First-principles data

In$_4$SnTe$_5$ (I4/mmm, tetragonal); MACE-MPA-0 (machine-learned potential); formation energy from the elements: -0.31 eV per atom
CrTa$_2$ (I4/mmm, tetragonal); HISS; electronic DOS in a window of about ±0.4 eV centered on the Fermi energy: 0.700 states/eV per atom
scrutinyite (O$_2$Pb), Lu-on-Pb substitution, 1 in 16; DFT (PBEsol); total spin magnetic moment of the cell: 1.024 μ_B; largest single-site spin moment (m$_{max}$): 0.238 μ_B
Cu$_2$LaLuO$_5$ (Cm, monoclinic); MACE-MPA-0 (machine-learned potential); Debye temperature (elastic): 352.1 K